DFT results

r2SCAN+SOC predicts that the (111) facet of Cu₃Sn (space group Pm3̄m, #221) (film thickness 4.4 Å) has a work function of 4.53 eV.
r2SCAN+D3(BJ) gives the (112̄0) facet of Ta₃VN₄ (space group P6̄m2, #187) (film thickness 7.2 Å) (remark: doubtful) a net moment of 0.05 μB per atom.